First-principles data

| Crystal | Case | Theory | Remark | Defect-induced band shift in cation layer 1 with respect to the Fermi level [eV] | Defect-induced band shift in cation layer 2 with respect to the Fermi level [eV] | Defect-induced band shift in cation layer 3 with respect to the Fermi level [eV] | Defect-induced band shift in cation layer 4 with respect to the Fermi level [eV] | Defect-induced band shift in cation layer 5 with respect to the Fermi level [eV] | Defect-induced band shift in cation layer 6 with respect to the Fermi level [eV] |
|---|---|---|---|---|---|---|---|---|---|
| Pt(111)/w-Al0.67Sc0.33N(0001)/Pt(111) capacitor in short circuit | 8 cation planes thick, ordered alloy with zigzag chains of the rarer cation, fcc Pt strained to fit the film, abrupt single-domain model, polarized from bottom to top, with one added N atom in the layer of cation plane 4 from the bottom, one per 55 Å², neutral cell, planes counted from the interface that the polarization points away from | r2SCAN+rVV10 | not checked against measurements | 0.14 | 0.29 | 0.35 | 0.45 | 0.28 | 0.25 |
| ferroelectric o-phase (Pca21) Hf0.5Zr0.5O2 (001) layer between two grounded Mo (110) contacts | 8 cation planes thick, ordered alloy, bcc Mo strained to fit the film, abrupt single-domain model, polarization counted from cubic fluorite, polarized from bottom to top, with one added H atom in the bottom electrode, one per 79 Å², neutral cell, planes counted from the interface that the polarization points away from | r2SCAN+rVV10 | not checked against measurements | 0.00 | 0.02 | 0.02 | 0.02 | 0.02 | 0.02 |